Calculated properties

HSE06 on r2SCAN geometries predicts that an O atom (bonded to 2 Ga and 1 Zn; 2.78 Å from the defect) at interstitial H (charge -1; as H on metal; nearest metals Ga at 1.6 Å, Zn at 2.1 Å, Ga at 3.2 Å, Zn at 3.4 Å and In at 3.7 Å) in amorphous InGaZnO4 of low density (4.75 g/cm³) (remark: such values missed their lab check; a learned potential made the glass; usually not the lowest form at this charge) has a C_Q(¹⁷O) of 4.80 MHz.